DFT results

- tetragonal CaIrPtSi$_{2}$ (space group No. 119): HSE12 calculated band gap 0.0 eV
- rhombohedral Al$_{8}$As$_{7}$P (space group No. 160): r²SCAN volume 23 Å³ per atom
- Nb5W (space group C2/m): PBEsol (remark: doubtful) density 10.47 g/cm³
- orthorhombic lead metastannate (space group No. 63): SevenNet-0 (machine-learned potential) formation energy -1.4 eV per atom